formula; symmetry; system; method; result
CaMgAl4; F-43m; -; PET-OMAD-S (machine-learned potential); heat of formation -0.16 eV atom⁻¹
orthorhombic ZrZnInAl; Pmmm; magnesium replacing indium, on 1 of 8 sublattice sites; HSE12s; N(E) within ~0.4 eV of EF 0.240 states/eV per atom